compound & space group & system & functional & remark & result \\
\hline
SnS2 & R-3m & holes & HSE06 + SOC & - & Seebeck coefficient at room temperature and a carrier concentration of 1e+18 cm⁻³ 715 μV/K; Seebeck coefficient at room temperature and a carrier concentration of 1e+19 cm⁻³ 517 μV/K; Seebeck coefficient at room temperature and a carrier concentration of 1e+20 cm⁻³ 319 μV/K; Seebeck coefficient at room temperature and a carrier concentration of 1e+21 cm⁻³ 132 μV/K \\
Na8CeSi6O18 & R-3m & electrons & r2SCAN + SOC & The undoped crystal's own electrons and holes change the coefficient by 10 μV/K or more up to 10¹⁸ per cm³ at 900 K, and the second set's often at heavier doping and lower temperature too. Those values hang on the gap, and on giving electrons and holes the same relaxation time. r2SCAN usually makes a gap too narrow. HSE06 gives these bands a gap of 3.84 eV; The electrons are so heavy that they may hop rather than move in bands, which the calculation assumes & Seebeck coefficient at 900 K and a carrier concentration of 1e+18 cm⁻³ -715 μV/K \\
amorphous Al0.7Zn0.3O1.35 on 4H-SiC & - & - & r²SCAN & a learned potential made the glass & density of the dielectric 3.555 g cm⁻³; gate dielectric optical permittivity ε$_{opt}$ 2.878 \\
La$_{2}$Cu$_{3}$AuAl$_{4}$ & #115 & - & r²SCAN & - & magnitude of C$_{Q}$(Au) 161 MHz; highest NQR transition frequency for Au 80.4 MHz \\
Te$_{4}$O$_{9}$ & #148 & C$_{O}$, 18f position, fractional coordinates 0.03, 0.77, 0.55, with the compound's decomposition products as reservoirs & r2SCAN+rVV10 with HSE06 band edges & further charges may be stable & E$_{form}$ at the VBM (q = +3) 0.32 eV \\
hexagonal Ge$_{2}$Sb$_{2}$Te$_{5}$ & #164 & holes in the valence band & HSE06 + SOC & - & Seebeck coefficient at room temperature and a carrier concentration of 1e+21 cm⁻³ 33 μV/K \\
Y$_{4}$Au$_{2}$In$_{5}$ & #10 & Mössbauer hyperfine parameters of 197Au & r²SCAN & - & quadrupole splitting (QS) at the Au site 2.63 mm/s; electric field gradient V$_{zz}$ at Au 23.3 ×10²¹ V/m²; electric field gradient asymmetry η at the gold nucleus 0.63 \\
Ba4AuIn3 & P4/mmm & 197Au Mössbauer spectrum & r²SCAN & - & quadrupole splitting (QS) at the Au site -0.89 mm/s; electric field gradient V$_{zz}$ at Au -8.35 ×10²¹ V/m²; electric field gradient asymmetry η at the gold nucleus 0.00 \\
AuNb$_{2}$S$_{4}$ & #156 & Mössbauer hyperfine parameters of 197Au & r2SCAN+rVV10 & - & quadrupole splitting (QS) at the Au site -2.17 mm/s; electric field gradient V$_{zz}$ at Au -20.5 ×10²¹ V/m²; electric field gradient asymmetry η at the gold nucleus 0.00 \\
Ba$_{3}$Sr$_{4}$O$_{7}$ & #71 & H$_{i}$, at the chemical potential limit most favorable to the defect & r2SCAN with HSE06 band edges & further charges may be stable & E$_{form}$ (E$_{F}$ at midgap) 0.65 eV \\
non-crystalline GaS (atomic ratio Ga:S = 29:71) & - & - & r2SCAN with HSE06's shift & - & calculated Tauc band gap 2.379 eV \\
rhombohedral Ba$_{2}$BiSbO$_{6}$(0001)/hexagonal Sc$_{2}$O$_{2}$S(0001) & - & - & r2SCAN+rVV10 with HSE06 band edges & this method missed its lab check & conduction band discontinuity ΔE$_{c}$ (positive if higher in Ba$_{2}$BiSbO$_{6}$) -0.07 eV \\
WPt$_{9}$In$_{2}$ & #123 & - & r²SCAN & - & electric field gradient V$_{zz}$ at W 1.99 ×10²¹ V/m²; electric field gradient asymmetry η at the tungsten nucleus 0.00 \\
ordered Mg$_{0.125}$Cd$_{0.875}$O & #156 & H$_{i}$, at the chemical potential limit most favorable to the defect & r2SCAN with HSE06 band edges & - & E$_{form}$ at the VBM (q = 0) 0.13 eV \\
pabstite (BaSnSi₃O₉) & - & Sn antisite on the Ba site (Sn_{Ba}), in the growth that favours it most & r2SCAN with HSE06 band edges & further charges may be stable & E$_{form}$ at the VBM (q = 0) 1.07 eV \\
ZnGeAsP & Cc & - & r²SCAN & - & RMS atomic displacement (Zn, a axis, 298 K) 0.098 Å; r.m.s. amplitude of vibration of zinc parallel to the b axis at 298 K 0.098 Å; u$_{rms}$,∥c(Zn, 298 K) 0.100 Å; RMS atomic displacement (Ge, a axis, 298 K) 0.082 Å; r.m.s. amplitude of vibration of germanium parallel to the b axis at 298 K 0.083 Å; u$_{rms}$,∥c(Ge, 298 K) 0.080 Å \\